Calculated properties

In₄NAs₂Bi [R3m] was studied in PET-OMAD-S (machine-learned potential) (remark: without LO-TO splitting), where its highest Γ-point phonon frequency equals 493 cm^-1.
Within HSE12s, RhSbSe [P2₁3] (under 10 GPa pressure) (remark: without LO-TO splitting) is found to have a highest Γ-point phonon frequency of 290 cm^-1.
Within HISS, Be₄Te₃Se [Amm2] ((010) biaxial strain, ε = +1%) (remark: without LO-TO splitting) is found to have a highest Γ-point phonon frequency of 535 cm^-1.
Pb2CdO2I2 [C2/m] was studied in DFT-LDA (remark: without LO-TO splitting), where its highest Γ-point phonon frequency equals 433 cm^-1.
Within DFT-LDA, Sc₃As₂S [Immm] (remark: without LO-TO splitting) is found to have a highest Γ-point phonon frequency of 304 cm^-1.
Hg₃Zn₂Te₅ [R3m] was studied in PET-MAD-S 1.6 (machine-learned potential) (remark: without LO-TO splitting), where its highest Γ-point phonon frequency equals 185 cm^-1.
Bi3SbSe2Te4 [R3m] (+1.5% uniaxial strain along [1-100]) was studied in r2SCAN+D3(BJ) (remark: without LO-TO splitting), where its highest Γ-point phonon frequency equals 172 cm^-1.
Hg₄SnSe₃Te₂ [R3m] was studied in r2SCAN meta-GGA (remark: without LO-TO splitting), where its highest Γ-point phonon frequency equals 153 cm^-1.
Mg3Cd2ZnSe6 [P-4m2] was studied in PET-OMat-S (machine-learned potential) (remark: without LO-TO splitting), where its highest Γ-point phonon frequency equals 313 cm^-1.
Within MACE-MPA-0 (machine-learned potential), NbHf₂SiC₄ [P3m1] (in the NbTi₂SiC₄ lattice) (remark: without LO-TO splitting) is found to have a highest Γ-point phonon frequency of 696 cm^-1.
Within HSE06 hybrid DFT, CrSbF₆ [R3̄] (under +4.5% shear between [11̄00] and [0001]) (remark: without LO-TO splitting) is found to have a highest Γ-point phonon frequency of 596 cm^-1.
Cu3AuZn4 [P4/mmm] was studied in PET-MAD-S 1.6 (machine-learned potential) (remark: without LO-TO splitting), where its highest Γ-point phonon frequency equals 200 cm^-1.
Within HSE06 hybrid DFT, TaCuGe [P6₃/mmc] (remark: without LO-TO splitting) is found to have a highest Γ-point phonon frequency of 244 cm^-1.
HfMoS₃Te [P3m1] (under 2 GPa pressure) was studied in rVV10 (remark: without LO-TO splitting), where its highest Γ-point phonon frequency equals 415 cm^-1.
Within rVV10, MnFeTe₂ [P4̄m2] (remark: doubtful: the cells may be in different spin or electronic states, so their differences needn't come from the stated change; without LO-TO splitting) is found to have a highest Γ-point phonon frequency of 272 cm^-1.
blue gold (AuIn₂) ((110) biaxial strain, ε = +0.5%) was studied in HSE06 hybrid DFT (remark: without LO-TO splitting), where its highest Γ-point phonon frequency equals 117 cm^-1.
Cd4Se3Te [Cm] was studied in MACE-MPA-0 (machine-learned potential) (remark: without LO-TO splitting), where its highest Γ-point phonon frequency equals 159 cm^-1.
kesterite Ag₂ZnSnTe₄ was studied in r2SCAN meta-GGA (remark: without LO-TO splitting), where its highest Γ-point phonon frequency equals 180 cm^-1.
Within r2SCAN meta-GGA, LaAuSn [P6₃mc] ((0001) biaxial strain, ε = +1%) (remark: without LO-TO splitting) is found to have a highest Γ-point phonon frequency of 147 cm^-1.
Within DFT (PBEsol), BaSrSc2Te6 [Cm] (remark: without LO-TO splitting) is found to have a highest Γ-point phonon frequency of 222 cm^-1.
Cs₃At₂IBr₃Cl₃ [Cm] (in the Fr₃At₂IBr₃Cl₃ lattice) was studied in DFT (PBEsol) (remark: without LO-TO splitting), where its highest Γ-point phonon frequency equals 239 cm^-1.
NaAgGa2Te4 [I-4] (-2.25% biaxial strain in the (001) plane, other dimensions held) was studied in DFT (PBEsol) (remark: without LO-TO splitting), where its highest Γ-point phonon frequency equals 218 cm^-1.
Within DFT (PBEsol), Cd₂Zn₃Te₅ [I4̄m2] (in the Mg₂Zn₃Te₅ lattice) (remark: without LO-TO splitting) is found to have a highest Γ-point phonon frequency of 193 cm^-1.
TaMo4 [I4/m] (+1.2% biaxial strain in the (001) plane) was studied in HSE06 hybrid DFT (remark: without LO-TO splitting), where its highest Γ-point phonon frequency equals 263 cm^-1.